Computed values

| compound | case | method | remark | rising-edge energy at 0.25 Mb in the O K-edge absorption spectrum [eV] | O K-edge XAS centroid (528–548 eV) [eV] | O K-edge XAS peak position (1st of 4 peaks) [eV] | O K-edge absorption peak energy (2nd of 4 peaks) [eV] | energy position of peak 3 of 4 in the O K-edge absorption spectrum [eV] | energy position of peak 4 of 4 in the O K-edge X-ray absorption near-edge structure [eV] |
|---|---|---|---|---|---|---|---|---|---|
| amorphous InGaZnO4 of low density (5.24 g/cm³) | O atom (neighbours Ga at 1.84 Å (which has 4 O), Ga at 1.96 Å (5 O), In at 2.11 Å (5 O); 2.43 Å from the defect) at an O vacancy (charge +2; the missing O was bonded to 1 In, 1 Ga and 1 Zn; nearest metals In at 2.5 Å, Zn at 2.7 Å, Ga at 2.8 Å, Zn at 3.0 Å and In at 3.1 Å), 1 eV broadening, energy scale calibrated to ZnO's measured peak | r2SCAN with half a core hole | such values missed their lab check; a learned potential made the glass | 532.06 | 538.96 | 535.2 | 538.9 | 542.0 | 545.4 |